Simulation summary

Compound, Case, Method, Remark, Surface-ward force on the departing fragment at 136.73 fs [eV/Å], Surface-ward force on the departing fragment at 163.44 fs [eV/Å], Surface-ward force on the departing fragment at 189.04 fs [eV/Å], Surface-ward force on the departing fragment at 213.04 fs [eV/Å]
"rearranged form of amorphous HfO2 with F, then modified (O replaced by 2 F: 0.8 per nm²)", "recoil ejection of HfF from the surface, kick along the outward normal to the group HfF as a whole, which has 2 Hf-O and 5 Hf-F bonds to the surface and whose Hf lies 1.77 Å below the highest atom, 1.19 nm² cell at 0 K, one trajectory after a recoil of 16.41 eV, the departing fragment being the kicked atoms with any ligands that hung on them, less any that have broken away", r2SCAN molecular dynamics, "may be off, as the trajectory didn't conserve energy well; a learned potential made the glass", -0.02, -2.27, 1.42, 2.35